First-principles data

fluorinated ZnO(10-10) surface of wurtzite, 11.9 F per nm², Br atom (bonded to 2 Zn of the surface; accepting an H bond from O) of reacted HBr (split into Br (on Zn) and H (on O)), coverage = 0.75/nm2 by r²SCAN on r²SCAN+rVV10 geometries (remark: the surface is metastable, as it has a lower form; other products may be lower) -> Bader charge of Br (ground state) -0.54 e, Bader charge of Br (with the core hole, counting its charge) 0.12 e, adsorbate's gain of Bader electrons with the core hole (which overstates the charge transfer) 0.34